DFT results

When O3Sc2Ti [P-3m1, No. 164] (fixed Sc2TiN3 cell) is calculated with TM, the electronic DOS in a window of about ±0.2 eV centered on the Fermi energy is 0.482 states/eV per atom.

When B2Ga5InP8 [R3m, No. 160] (uniaxially strained by -1.6% along [0001]) is calculated with PBEsol, the ΔE vs. the undeformed cell is 3.039 meV per atom and the uniaxial normal stress (compression negative) is -3.126 GPa.

When As3BiGaIn3 [Cm, No. 8] is calculated with r2SCAN, the density ρ is 6.001 g/cm^3, the ⟨dNN⟩ is 2.603 Å, the lattice constant a is 14.54 Å, the cell length b is 4.342 Å, the c-axis lattice parameter is 7.548 Å and the conventional unit-cell parameter β is 99.93 °.

We ran LDA+SOC on Ag3Mn [Pm-3m, No. 221] (remark: not the ground state) and found that its net magnetization is 1.0 μ_B/atom.

We ran MS-B86bl on CaNb2S6 [C2/m, No. 12] and found that its average volume per atom is 25 Å³/atom.

When As4CdMgSi2 [Ama2, No. 40] is calculated with PBEsol, the ΔHf is -0.1 eV per atom.

We ran PET-OMat-S (machine-learned potential) on Fe2NiSn3 [Cmmm, No. 65] and found that its lowest ω_opt(Γ) (< 0 if imaginary) is 70.16 cm⁻¹.

When Au2B2CU [I4/mmm, No. 139] is calculated with N12, the computed electronic band gap is 0.0 eV.

We ran r2SCAN on Al2Ga3N6Sc [C222, No. 21] and found that its density ρ is 4.690 g/cm^3, its ⟨dNN⟩ is 1.930 Å, its lattice constant a is 4.497 Å, its cell length b is 13.63 Å, its c-axis lattice parameter is 4.531 Å and its mean distance between the scandium site and the 4 closest atoms is 2.065 Å.

We ran r2SCAN on ZrAuSb [Pnma] and found that its average volume per atom is 22 Å³/atom.

We ran r2SCAN on NbPt3 [Pm-3m, No. 221] (uniaxially strained by +0.75% along [001]) and found that its electronic DOS in a window of about ±0.2 eV centered on the Fermi energy is 1.292 states/eV per atom, its average Fermi velocity is 2.606 10⁵ m/s, its ΔE vs. the undeformed cell is 0.511 meV per atom and its uniaxial normal stress (compression negative) is 1.458 GPa.

We ran HSE03 on Te4TiW [Cm, No. 8] and found that its electronic DOS in a window of about ±0.2 eV centered on the Fermi energy is 0.521 states/eV per atom.

We ran r2SCAN on Zr2AgNi3In2 [P-4m2] (+1.5% uniaxial strain along [001]) and found that its lattice constant a is 4.460 Å, its c-axis lattice parameter is 6.608 Å, its density ρ is 8.795 g/cm^3, its ⟨dNN⟩ is 2.736 Å, its distance from nickel to the closest atom in its first coordination shell is 2.697 Å and its longest Ni bond length in the first coordination shell is 3.304 Å.

When CaRu4Sb12 [Im-3, No. 204] is calculated with PET-OMat-S (machine-learned potential), the average volume per atom is 24 Å³/atom.

When NaLaSn2O6 [P4/mmm] is calculated with r2SCAN, the density ρ is 6.220 g/cm^3, the ⟨dNN⟩ is 2.175 Å, the lattice constant a is 4.025 Å, the c-axis lattice parameter is 8.162 Å and the mean distance between the tin site and the 6 closest atoms is 2.035 Å.

When BaZnSb2 [P4/nmm] (+2.4% biaxial strain in the (001) plane, other dimensions held) is calculated with rev-vdW-DF2 (remark: doubtful), the electronic DOS in a window of about ±0.2 eV centered on the Fermi energy is 0.169 states/eV per atom.

We ran LDA on Co4CrGa3 [P4/mmm, No. 123] (at 16 GPa) and found that its computed electronic band gap is 0.0 eV.

We ran HSE06 on MgMoN2 [P63/mmc, No. 194] (uniaxially strained by -0.5% along [11-20]) and found that its computed min. direct gap is 2.436 eV, its orientationally averaged effective hole mass (harmonic average) is 0.414 mₑ, its ΔE vs. the undeformed cell is 0.441 meV per atom and its uniaxial normal stress (compression negative) is -2.741 GPa.

We ran r2SCAN on Au2In2Sn [P3m1] and found that its density ρ is 10.06 g/cm^3, its ⟨dNN⟩ is 2.822 Å, its lattice constant a is 4.408 Å, its c-axis lattice parameter is 7.280 Å and its mean distance between the tin site and the 6 closest atoms is 2.970 Å.

When CW2Zn [R-3m, No. 166] is calculated with PBEsol, the K0 is 218 GPa.

When cubic potassium niobate is calculated with HSE06, the conduction-band effective mass is 0.40 mₑ.

When Ge4Ir8Li3Zn [I4/mmm, No. 139] (fixed Co8Li3ZnGe4 cell) is calculated with LDA, the computed electronic band gap is 0.0 eV.

We ran r2SCAN+D3(BJ) on InSc3Te6 [R3m, No. 160] and found that its average volume per atom is 30 Å³/atom.

When In5N2P2Sb [R3m, No. 160] (at 4 GPa) is calculated with PBEsol, the average volume per atom is 22 Å³/atom.